With r²SCAN with HSE06's opening, we obtain for amorphous SiO$_2$/predominantly crystalline HfO$_2$ with an oxide layer of 75% beryllium and 25% scandium (remark: a learned potential made the glass) a calculated bandgap (slab calculation) of 5.046 eV.
With r²SCAN with HSE06's opening, we obtain for amorphous SiO$_2$/predominantly crystalline HfO$_2$ with an oxide layer of 75% tungsten and 25% germanium (remark: a learned potential made the glass) a calculated bandgap (slab calculation) of 3.723 eV.
With r²SCAN with HSE06's opening, we obtain for amorphous SiO2/largely crystalline HfO2 with an oxide layer of 50% Pb and 50% Sr (remark: a learned potential made the glass) a calculated bandgap (slab calculation) of 4.157 eV.
Calculations on an a-SiO$_2$/largely crystalline HfO$_2$ stack with a dipole layer of 50% Dy/50% Zr oxide, 10.9×10¹⁴ cations cm⁻² with r²SCAN with HSE06's opening (remark: a learned potential made the glass; this method failed its lab check; 4f levels left out) yield a calculated bandgap (slab calculation) of 5.016 eV.
With r²SCAN with HSE06's opening, we obtain for amorphous SiO2/largely crystalline HfO2 with an oxide layer of 50% Dy and 50% Nb (remark: a learned potential made the glass; 4f levels left out) a calculated bandgap (slab calculation) of 4.315 eV.
Calculations on amorphous SiO2/largely crystalline HfO2 with an oxide layer of 75% Gd and 25% Li with r²SCAN with HSE06's opening (remark: a learned potential made the glass; 4f levels left out) yield a calculated bandgap (slab calculation) of 4.950 eV.
Calculations on amorphous SiO2/largely crystalline HfO2 with an oxide layer of 75% Dy and 25% Tl with r²SCAN with HSE06's opening (remark: a learned potential made the glass; 4f levels left out) yield a calculated bandgap (slab calculation) of 4.632 eV.
Calculations on amorphous SiO$_2$/predominantly crystalline HfO$_2$ with an oxide layer of 75% promethium and 25% lutetium with r²SCAN with HSE06's opening (remark: a learned potential made the glass; 4f levels left out) yield a calculated bandgap (slab calculation) of 4.994 eV.